## monoclinic hafnium dioxide (No. 14), copper in an interstitial position, total spin moment of 1 μB in the +2 charge state and 0 μB in the +1 charge state
HISS results
remark: one vibration describes it poorly; the host also self-traps holes; such values missed their lab check
emission width at 0 K (hole capture at charge +1): 0.39 eV